Computed values

The (11-20) surface of GaAlN2 (R-3m) (7.3 Å film) was studied in rSCAN, where its E_vac − E_VBM equals 4.8 eV.

Within rSCAN, the (001) facet of cadmium dichloride (Pnnm) (d_slab = 9.7 Å) is found to have an E_vac − E_VBM of 7.7 eV.